rhombohedral aluminum carbide, N(C) center (5-fold site), +1.5% biaxial strain in the (0001) plane, 1/12 doping by PBEsol → lattice constant a 3.389 Å, lattice constant c 24.68 Å, mean distance from the doped site to its 5 nearest neighbours 2.054 Å, change in volume per atom -0.995 %